DFT results

| formula | system | functional | remark | result |
|---|---|---|---|---|
| bare TiN(100) | hydridodimethylaluminium adsorbed, 1.16 nm² cell | r2SCAN+rVV10 | - | closest Al···N contact, Al of the molecule to N of the surface 1.91 Å; closest H···Ti contact, H of the molecule to Ti of the surface 1.95 Å; adsorption-induced elongation of the molecule's longest-stretched Al-H bond 6 %; Bader charge of the adsorbate 0.07 e |
| a-Si3N4 slab terminated by NH2 (4.3 nm⁻²) and NH (4.3 nm⁻²) | triethylaluminium adsorbed, 1.16 nm² supercell | r2SCAN+rVV10 | one patch of a glass that a learned potential made; the slab has a lower form | closest Al···N contact, Al of the molecule to N of the surface 2.02 Å; Bader charge of the adsorbate -0.02 e |